Calculated properties

Within PBE+D3, a (100)-oriented monoclinic AlGaO3 surface (11.7 Å thick film) is found to have an ionization energy of 6.86 eV.